Simulation summary

hydroxylated (0001) surface of wurtzite ZnO with 5.6 bridging OH groups per nm², surface Zn atom (bonded to 3 O, and to O of the adsorbate; 1.5 Å below the adsorbate-free surface's top heavy atom) beside the adsorbed product of the step O-ZnMe* + H2O → O-Zn(OH)* + CH4 (earlier: ZnMe2 binds at O-H and loses Me as CH4), coverage 0.92 × 10¹⁴ cm⁻² by r²SCAN ΔSCF on r²SCAN+rVV10 geometries (remark: its lab check passed, but had no case like this; the slab has an unscreened polarization field; the slab's own field lowers the top's lines by roughly 0.2 eV against the substrate's; its calibration, in a metal, may not carry over; the product may have lower forms) -> Zn 2p3/2 core-level binding energy (CLBE, from the surface's pre-adsorption vacuum level, aligned to one measured peak) 1024.12 eV
bare m-HfO$_{2}$(001) surface, Zn atom (bonded to 2 C, and to 2 O of the surface) of intact adsorbed ZnEt2, coverage 0.95 × 10¹⁴ cm⁻² by PBEsol ΔSCF on r²SCAN+rVV10 geometries (remark: its lab check passed, but had no case like this; the surface is metastable, as it has a lower form; its calibration, in a metal, may not carry over) -> Zn 2p3/2 core-level binding energy (CLBE, from the surface's pre-adsorption vacuum level, aligned to one measured peak) 1026.80 eV